| Compound | Symmetry | System | Theory | Remark | Result |
|---|---|---|---|---|---|
| Sc4RuCo2Zn | R-3m | - | r2SCAN+rVV10 | - | density of states within about 0.2 eV of the Fermi level 0.546 states/eV per atom |
| TaZn2 | Fd-3m | - | r²SCAN | - | density 11.87 g/cm³; mean distance to the nearest neighbour 2.632 Å; lattice constant a 7.039 Å; mean distance from the Zn site to its 6 nearest neighbours 2.489 Å |
| tetragonal scheelite bismuth vanadium tetraoxide | - | +1.6% biaxial strain parallel to (001), zero out-of-plane strain | HSE06 | - | computed smallest direct gap 3.577 eV; hole mass (harmonic mean over directions) 1.105 m_e; energy relative to the unstrained cell 6.652 meV/atom; mean in-plane stress, positive in tension 5.056 GPa |
| AuNiP | P4/nmm | - | WC | doubtful: it includes the strain energy of another functional's geometry | energy of formation -0.1 eV/atom |
| KTlAu2I4 | I222 | -1.2% biaxial strain in the (010) plane | GGA-PBEsol | - | hole mass (harmonic mean over directions) 2.753 m_e; energy relative to the unstrained cell 0.710 meV/atom; mean in-plane stress, positive in tension -0.234 GPa |
| COSe | R3m, No. 160 | +4.5% biaxial strain parallel to (10-10), zero out-of-plane strain | LDA | doubtful | hole mass (harmonic mean over directions) 1.999 m_e |
| MnCo5Tl6 | Cmmm | +1% biaxial strain in the (001) plane | MACE-MPA-0 (machine-learned potential) | - | energy relative to the unstrained cell 0.740 meV/atom; mean in-plane stress, positive in tension 0.692 GPa |
| Sc3O (scandium oxide) | R-3c, No. 167 | - | GGA-PBEsol | - | volume 17 Å³/atom |
| Pd7Pb | Fm-3m | at 4 GPa | CHGNet 0.3.0 (machine-learned potential) | - | volume 16 Å³/atom |
| lutetium orthoniobate | I4_1/amd, No. 141 | - | HSE06 | doubtful: it includes the strain energy of another functional's geometry | energy of formation -3.2 eV/atom |
| Mg2ZnCdO4 (magnesium zinc cadmium oxide) | C2/m, No. 12 | - | r²SCAN | - | median energy of the optical transitions 9.480 eV |
| InAl3BN5 | Cm | - | GGA-PBEsol | - | volume 10 Å³/atom |